First-principles data

Formula & Symmetry & System & Method & Remark & Result \\
\hline
BaPt$_4$In$_6$ & P$\bar{6}$m2, no. 187 & Pb$_\text{In}$ center (12-fold site), 1 out of 18 & PET-MAD-S 1.6 (machine-learned potential) & - & substitution energy 0.52 eV \\
ZrSeTe & - & isolated sheet & LDA & doubtful & work function Φ 5.24 eV \\
GaAl$_3$N$_3$Sb & - & V$_\text{Sb}^{0}$ center in a sheet, 32-atom supercell, referenced to the pure elements & HSE06 & doubtful: it includes the strain energy of another functional's geometry & defect formation enthalpy ΔH$_f$ 0.20 eV \\
PtAu & P4/nmm, no. 129 & N$_\text{i}^{0}$ center, platinum-rich, 36 atoms/cell & PET-OMAD-S (machine-learned potential) & - & defect formation enthalpy ΔH$_f$ 2.51 eV \\
YRhIn & P-62m & (10-10) surface, 6.4 Å film & PBEsol & doubtful & electronic DOS in a window of about ±0.2 eV centered on the Fermi energy 0.651 states/eV per atom \\
La$_2$AgCu & Pmn2$_1$, no. 31 & (0 1 0) surface plane, film 22.4 angstroms in thickness & HSE06 & - & calculated band gap 0.00 eV \\
Ca$_3$Y & P4/nmm, no. 129 & V$_\text{Ca}^{0}$ center (site 1 of 3), 32-atom host supercell & PBEsol & - & electronic DOS in a window of about ±0.4 eV centered on the Fermi energy 1.323 states/eV per atom \\
MgFe$_2$ & P6$_3$/mmc, no. 194 & (10$\bar{1}$0) surface plane, film 8.3 angstroms in thickness & r2SCAN & - & net spin moment 1.74 Bohr magnetons per atom \\
CsCaP & P4/nmm, no. 129 & V$_\text{P}^{0}$ center, 48-atom supercell, referenced to the pure elements & PBEsol & - & defect formation enthalpy ΔH$_f$ 3.68 eV \\
V$_{11}$Fe & C2/m, no. 12 & Vac$_\text{V}^{0}$ center (site 2 of 5), 24-atom host supercell & optB88-vdW & - & electronic DOS in a window of about ±0.4 eV centered on the Fermi energy 1.346 states/eV per atom \\
MgSc2Au2 & P4/mbm & (100) surface, 19.1 Å film & r2SCAN & - & surface formation energy 1.53 J/m² \\
W$_4$AlIn$_3$O$_{16}$ & P$\bar{1}$, no. 2 & - & r2SCAN & - & average distance from In to its 6 nearest neighbors 2.163 angstrom \\